First-principles data

## Al4NPAs2 (space group P-42m)
DFT-PBEsol results
Debye temperature (elastic): 476.8 K

## ZrAgZnIn (space group P4mm, No. 99)
DFT-PBEsol results
Debye temperature (elastic): 278.1 K

## AgCuAlTe3 (space group P1)
SevenNet-l3i5 (machine-learned potential) results
Debye temperature (elastic): 164.4 K

## ordered Cd0.2Zn0.8Te0.8S0.2 (space group I-4, No. 82)
DFT (LDA) results
Debye temperature (elastic): 233.8 K

## AgCu2AsS4 (space group Pmn21, No. 31)
MACE-MPA-0 (machine-learned potential) results
Debye temperature (elastic): 254.7 K

## KGeP (space group R3m)
DFT (LDA) results
Debye temperature (elastic): 339.8 K

## Li3Sr3P2Sb (space group P-62m, No. 189)
DFT-PBEsol results
Debye temperature (elastic): 339.6 K

## AuAg (space group P-6m2, No. 187)
DFT-r2SCAN results
Debye temperature (elastic): 181.6 K

## In3BSbAs3 (space group Amm2)
DFT-PBEsol results
Debye temperature (elastic): 259.8 K

## Sc3Se2P2 (space group C2/m)
DFT-PBEsol results
Debye temperature (elastic): 336.0 K

## NbZn2Si (space group P4/mmm, No. 123)
DFT-PBEsol results
Debye temperature (elastic): 406.7 K

## Mg2AgZnHg2 (space group C2/m, No. 12)
PET-MAD-S 1.6 (machine-learned potential) results
Debye temperature (elastic): 170.8 K

## ordered Lu2S2Te0.5Se0.5 (space group C2/m, No. 12)
MACE-MPA-0+D3(BJ) (machine-learned potential) results
Debye temperature (elastic): 240.3 K

## MgTi2Mo (space group P4/mmm, No. 123)
DFT-PBEsol results
Debye temperature (elastic): 341.8 K

## SrCF (space group C2/m)
DFT-PBEsol results
Debye temperature (elastic): 249.7 K

## ZnSiO3 (space group R-3c)
DFT-PBEsol results
Debye temperature (elastic): 466.4 K

## Rb2LaBiTe2S2 (space group P2/m, No. 10)
CAM-B3LYP results
Debye temperature (elastic): 199.1 K

## In4GaPSb4 (space group R3m)
DFT-PBEsol results
Debye temperature (elastic): 214.7 K

## NiAu2Zn (space group P4mm, No. 99)
DFT-PBEsol results
Debye temperature (elastic): 179.4 K

## WPt2Ni (space group I-4m2, No. 119)
DFT-PBEsol results
Debye temperature (elastic): 343.9 K

## Ag2Ga2GeO6 (space group C2/m, No. 12)
MACE-MPA-0+D3(BJ) (machine-learned potential) results
Debye temperature (elastic): 353.1 K

## KCuH2 (space group I-42d, No. 122)
DFT-PBEsol results
Debye temperature (elastic): 312.5 K

## Mg3NbN3 (space group Cmcm, No. 63)
PET-OMat-S (machine-learned potential) results
Debye temperature (elastic): 511.0 K

## HfZr2Au (space group P4/mmm, No. 123)
DFT-HSE06 results
Debye temperature (elastic): 269.6 K

## ordered LiMgAs0.5P0.5 (space group P-4m2, No. 115), (1+1) SL
DFT (LDA) results
Debye temperature (elastic): 507.0 K

## NbTiSi4 (space group C2/m, No. 12)
HISS results
Debye temperature (elastic): 686.2 K

## Nb2MoPd (space group P4/mmm, No. 123)
DFT-PBEsol results
Debye temperature (elastic): 335.3 K

## La2Pt2Zn (space group Immm, No. 71)
DFT-r2SCAN results
Debye temperature (elastic): 191.5 K

## AgAl (space group Pmmn)
DFT-PBEsol results
Debye temperature (elastic): 324.1 K

## Rb2Mg2AsSb (space group P4mm)
DFT-PBEsol results
Debye temperature (elastic): 214.9 K

## HfZrCo2As2 (space group P-4m2)
DFT-PBEsol results
Debye temperature (elastic): 409.0 K

## Sc4AsSb2Bi (space group P2/m, No. 10)
DFT-PBEsol results
Debye temperature (elastic): 289.8 K